r2SCAN+SOC gives n-type carriers in Dion–Jacobson CsNdTa₂O₇ (space group P4/mmm) a S (300 K, doping 1e+18 cm⁻³) of -471 uV/K, a S (300 K, doping 1e+19 cm⁻³) of -272 uV/K, a S (300 K, doping 1e+20 cm⁻³) of -86 uV/K and a S (300 K, doping 1e+21 cm⁻³) of -20 uV/K.
DFT (r2SCAN) predicts that monoclinic La₁₅GdO₂₄ (space group C2) has a La rms displacement from equilibrium along a, ⟨u_a²⟩^(1/2), at 298 K of 0.071 angstrom, a √⟨u_b²⟩ of La at 298 K of 0.070 angstrom, a √⟨u_c²⟩ of La at 298 K of 0.070 angstrom, a Gd rms displacement from equilibrium along a, ⟨u_a²⟩^(1/2), at 298 K of 0.069 angstrom, a √⟨u_b²⟩ of Gd at 298 K of 0.068 angstrom and a √⟨u_c²⟩ of Gd at 298 K of 0.068 angstrom.
r2SCAN+U predicts that orthorhombic MnVO₄ (space group Imma) has a cv at 298 K of 0.634 J/(g K).
r2SCAN+U predicts that monoclinic MnTi₂O₅ (space group C2/c) has a root-mean-square displacement of Mn along one axis at 0 K of 0.044 angstrom, a root-mean-square displacement of Ti along one axis at 0 K of 0.040 angstrom and a root-mean-square displacement of O along one axis at 0 K of 0.055 angstrom.